First-principles data

With DFT (r2SCAN), we obtain for Ba3Ge2S (space group Cmmm) a magnetic moment of 0.00 μB per atom.

With r²SCAN+rVV10, we obtain for CaGeTe2 (space group P4/mmm) a formation energy of -0.92 eV per atom.

Calculations on BaGe5 (barium germanide) (space group P6/mmm, #191) with DFT (PBEsol) yield a density of 6.26 g/cm³ and a states at Fermi level of 0.35 per eV per atom.

With DFT (PBEsol), we obtain for ScZrMo2C4 (scandium zirconium molybdenum carbide) (space group P-3m1, #164) a magnetic moment of 0.00 μB per atom.